DFT results

We ran r2SCAN on an In atom (bonded to 6 O; 3.71 Å from the defect) at an O vacancy (charge +2; the missing O was bonded to 3 In; nearest metals In at 1.9 Å, In at 2.1 Å, In at 3.0 Å, In at 3.6 Å and In at 3.7 Å) in a-InZnO (In:Zn = 5:1) (remark: such values missed their lab check, which had only other elements; a learned potential made the glass; includes a lasting rearrangement of the glass) and found that its quadrupole coupling constant C_Q of ¹¹⁵In is 257 MHz and its η_Q is 0.42.
When an In atom (with a share of the trapped electrons; neighbours O at 2.14, 2.18, 2.19 and 2.24 Å; nearest metal In at 3.04 Å; 4.88 Å from the defect) at interstitial H (charge -1; as a hydroxyl; nearest metals In at 2.3 Å, In at 2.7 Å, In at 2.7 Å, In at 2.8 Å and In at 3.1 Å) in In2O3 with an amorphous structure is calculated with LAK on r2SCAN geometries (remark: such values missed their lab check, which had only other elements; a learned potential made the glass; it may ionize in a larger cell; metals trap two of the electrons, and in HSE06 such forms are almost never as stable as charge +1; includes a lasting rearrangement of the glass), the quadrupole coupling constant C_Q of ¹¹⁵In is 157 MHz and the η_Q is 0.43.
We ran r2SCAN on an In atom (neighbours O at 2.07, 2.11, 2.12 and 2.14 Å; H at 1.88 Å; nearest metal Ga at 3.04 Å; 1.88 Å from the defect) at an O vacancy holding one H (charge +1; as H on metal; the missing O was bonded to 4 In; nearest metals In at 2.0 Å, In at 2.2 Å, In at 2.4 Å, In at 2.6 Å and In at 3.3 Å) in a-InGaO (In:Ga = 3:1) (remark: such values missed their lab check, which had only other elements; a learned potential made the glass; the sign means little, as η is near 1) and found that its quadrupole coupling constant C_Q of ¹¹⁵In is -238 MHz and its η_Q is 0.91.
We ran LAK on r2SCAN geometries on an In atom (with a share of the trapped electrons; neighbours O at 2.15, 2.20, 2.33 and 2.34 Å; nearest metal Ga at 2.62 Å; 2.82 Å from the defect) at interstitial H (charge -1; as a hydroxyl; nearest metals Ga at 2.3 Å, Ga at 2.7 Å, Ga at 2.7 Å, Ga at 2.7 Å and In at 2.8 Å) in a-InGaO (In:Ga = 1:5) (remark: such values missed their lab check, which had only other elements; a learned potential made the glass; metals trap two of the electrons, and in HSE06 such forms are almost never as stable as charge +1; includes a lasting rearrangement of the glass) and found that its quadrupole coupling constant C_Q of ¹¹⁵In is -488 MHz and its η_Q is 0.19.
When an In atom (bonded to 5 O; 3.73 Å from the defect) at an O vacancy holding one H (charge -1; as H on metal; the missing O was bonded to 2 Ga; nearest metals Ga at 1.9 Å, Ga at 2.3 Å, Zn at 2.6 Å, Ga at 2.9 Å and Zn at 3.0 Å) in amorphous oxide with a metal composition of In:Ga:Zn = 1:4:1 is calculated with LAK on r2SCAN geometries (remark: such values missed their lab check, which had only other elements; a learned potential made the glass; metals trap two of the electrons, and in HSE06 such forms are almost never as stable as charge +1), the quadrupole coupling constant C_Q of ¹¹⁵In is 179 MHz.
We ran HSE06 on r2SCAN geometries on an In atom (bonded to 6 O; 3.05 Å from the defect) at an O vacancy holding one H (charge -1; as H on metal; the missing O was bonded to 3 In and 1 Ga; nearest metals Ga at 1.6 Å, In at 1.8 Å, In at 2.3 Å, In at 2.7 Å and In at 3.4 Å) in amorphous oxide with a metal composition of In:Ga:Zn = 3:1:1 (remark: such values missed their lab check, which had only other elements; a learned potential made the glass; metals trap two of the electrons, and in HSE06 such forms are almost never as stable as charge +1) and found that its quadrupole coupling constant C_Q of ¹¹⁵In is -365 MHz.
When an In atom (bonded to 6 O; 3.49 Å from the defect) at interstitial H (charge -1; as H on metal; nearest metals Zn at 1.7 Å, Zn at 1.8 Å, Zn at 2.4 Å, Zn at 3.0 Å and Zn at 3.3 Å) in a-InZnO (In:Zn = 1:3) is calculated with r2SCAN (remark: such values missed their lab check, which had only other elements; a learned potential made the glass; it may ionize in a larger cell; usually not the lowest form at this charge; the sign means little, as η is near 1), the quadrupole coupling constant C_Q of ¹¹⁵In is 335 MHz and the η_Q is 0.99.
When an In atom (bonded to 5 O; to 6 O without the defect; 1.99 Å from the defect) at an O vacancy (charge 0; the missing O was bonded to 3 In and 1 Ga; nearest metals Ga at 1.8 Å, In at 2.0 Å, In at 2.0 Å, In at 2.8 Å and In at 3.6 Å) in amorphous In-Ga oxide (In:Ga = 1:2) is calculated with r2SCAN (remark: such values missed their lab check, which had only other elements; a learned potential made the glass), the quadrupole coupling constant C_Q of ¹¹⁵In is 290 MHz and the η_Q is 0.50.
We ran r2SCAN on an In atom (bonded to 6 O; 3.90 Å from the defect) at an O vacancy holding two H (charge 0; as two H on metals; the missing O was bonded to 1 In, 2 Ga and 1 Zn; nearest metals Ga at 1.7 Å, Zn at 1.8 Å, In at 2.2 Å, Ga at 3.1 Å and In at 3.7 Å) in amorphous In-Ga-Zn oxide (In:Ga:Zn = 2:1:1) (remark: such values missed their lab check, which had only other elements; a learned potential made the glass) and found that its quadrupole coupling constant C_Q of ¹¹⁵In is -108 MHz and its η_Q is 0.40.
When an In atom (with a share of the trapped electrons; neighbours O at 2.09, 2.23, 2.28 and 2.32 Å; nearest metal Zn at 3.12 Å; 2.8 Å from the defect) at interstitial H (charge -1; as a hydroxyl; nearest metals In at 2.4 Å, In at 2.6 Å, Zn at 2.7 Å, Zn at 2.7 Å and In at 2.8 Å) in a-InZnO (In:Zn = 2:1) is calculated with r2SCAN (remark: such values missed their lab check, which had only other elements; a learned potential made the glass; it may ionize in a larger cell; metals trap two of the electrons, and in HSE06 such forms are almost never as stable as charge +1), the quadrupole coupling constant C_Q of ¹¹⁵In is -168 MHz and the η_Q is 0.81.
When an In atom (bonded to 5 O; 3.82 Å from the defect) at an O vacancy (charge 0; the missing O was bonded to 2 In and 2 Zn; nearest metals In at 1.9 Å, In at 1.9 Å, Zn at 2.2 Å, Zn at 2.3 Å and Ga at 3.4 Å) in amorphous InGaZnO4 quenched at 3 K/ps is calculated with LAK on r2SCAN geometries (remark: such values missed their lab check, which had only other elements; a learned potential made the glass), the quadrupole coupling constant C_Q of ¹¹⁵In is -252 MHz.
We ran LAK on r2SCAN geometries on an In atom (bonded to 6 O at 2.07 to 2.48 Å) in amorphous oxide with a metal composition of In:Ga:Zn = 10:1:1 (defect-free, quenched sample 7) (remark: such values missed their lab check, which had only other elements; a learned potential made the glass) and found that its quadrupole coupling constant C_Q of ¹¹⁵In is -314 MHz.